Computed values

According to MS-B86bl, Zr$_3$FeCu(110) surface in C2/m, #12 (film 9.1 angstroms in thickness) has an electron work function of 3.09 eV.

At the HSE06 level, a (110) film of BaY2Ag3 (about 8 Å thick (on the ordered crystal's own axes), with Ca for the outermost Ba) shows an electron work function of 3.06 eV.

At the WC level, BiAs$_3$(0001) surface in R$\bar{3}$m, #166 (film 11.0 angstroms in thickness) (remark: doubtful) shows an electron work function of 4.46 eV.

According to HSE06+D3(BJ), a sheet of TaS5 in P21/m (1 layer) (remark: doubtful) has an electron work function of 4.92 eV.